DFT results

r2SCAN with independent particles and r2SCAN's gap gives SrCu$_2$O$_3$ (Cmmm) (gap: own, wavelength: 589, thickness: 500) an α at λ = 589 nm of 27.52 per μm, a photovoltaic efficiency limit for an absorber thickness of 500 nm of 23.3 % and an ion-clamped dielectric constant within the independent-particle approximation (IPA) of 8.83.
an independent-particle absorption spectrum (r2SCAN+rVV10, shifted to HSE06's gap) gives tetragonal CsPb$_2$Br$_5$ (gap: HSE06, wavelength: 589, thickness: 500) (remark: on HSE06's gap) an α at λ = 589 nm of 0.00 per μm, a photovoltaic efficiency limit for an absorber thickness of 500 nm of 0.0 %, a real refractive index (589 nm) of 2.25, a 589 nm birefringence of 0.100 and an Abbe's number of 16.5.
an independent-particle absorption spectrum (r2SCAN+rVV10, shifted to HSE06's gap) gives Cs2InAsCl6 (Fm-3m) (gap: HSE06, wavelength: 589, thickness: 500) (remark: on HSE06's gap) an α at λ = 589 nm of 31.51 per μm, a photovoltaic efficiency limit for an absorber thickness of 500 nm of 16.2 %, a real refractive index (589 nm) of 2.83 and a 589 nm birefringence of 0.000.